HISS run on Ge, (V_{Ge}–V_{Ge}) defect complex, spin state with total moment 1 μB for defect charge -1 and 2 μB for defect charge -2 (remark: the spin is unsure; such values missed their lab check) finished: PL band width W(0 K) for hole capture by the -2 state = 0.06 eV
HSE06 run on polar orthorhombic (Pca21) HfO2 with Y on 6.25% of the cation sites and H on 3.12% of the anion sites, stress-free, one quasi-random Hf30Y2O62H2 cell, single domain, axis 1 the long one and 3 along the polarization as counted from fluorite (remark: not checked against measurements) finished: piezoelectric strain coefficient d33 = -1.6 pm/V, piezoelectric strain coefficient d31 = -3.6 pm/V, piezoelectric strain coefficient d32 = -1.6 pm/V, piezoelectric strain coefficient d15 = -3.2 pm/V, piezoelectric strain coefficient d24 = 5.2 pm/V, d33,f of a substrate-clamped film along the c axis = -3.03 pm/V